When the product complex of the gas-phase protolysis Al(N(CH3)2)3 + HCOOH → Al(N(CH3)2)2(HCOO) + HN(CH3)2 (singlet) is calculated with ωB97X-D3(BJ), the Al-N distance (bond that the reaction breaks) is 2.01 Å, the Al-N Mayer bond order (bond that the reaction breaks) is 0.61, the H-O distance (bond that the reaction breaks) is 2.88 Å, the H-O Mayer bond order (bond that the reaction breaks) is 0.00, the Al-O distance (bond that the reaction forms) is 1.81 Å and the Al-O Mayer bond order (bond that the reaction forms) is 0.87.